Calculated properties

Si, Cd<sub>i</sub>, charge +1, spin 1/2, about Td symmetry, nucleus: Cd with 10 Si at 2.53 to 2.80 Å, part of the defect and with the most spin by DD-PBE0 on HSE06 geometries (remark: this charge is never the stable one; probably depends on the cell's size; the isotropic part lacks core polarization) -> ¹¹¹Cd isotropic hyperfine coupling constant -3406 MHz, axial hyperfine parameter b of ¹¹¹Cd (defined by A∥ = a + 2b) 0.00 MHz